compound; case; theory; remark; energy of the heaped or upright form less the flat-lying form [eV]
4-atom Ag cluster on TiN(111) capped by 1 ML NH occupying the N sites of the following layer; not reacted with the substrate; GGA-PBEsol; "the same calculation in r2SCAN+rVV10 missed its lab check; a larger cell may hold a lower, longer shape; an idealized termination"; -0.37
cluster of 6 Ni atoms on α-cristobalite SiO₂(101) with 4.9 surface F per nm²; not reacted with the substrate; r2SCAN+rVV10; "this method missed its lab check; rests on an intact structure that is metastable against reacting with the surface; the flat form isn't level"; -1.43
Ag4 on S-deficient monolayer MoS₂ (freestanding, one S vacancy per 16 top S sites); not reacted with the substrate; rev-vdW-DF2; "the same calculation in r2SCAN+rVV10 missed its lab check; the flat form isn't level"; -0.23
a 5-atom Al cluster on bare α-Al2O3(0001); unreacted with the surface; rev-vdW-DF2; "the same calculation in r2SCAN+rVV10 missed its lab check; the flat form isn't level"; -0.10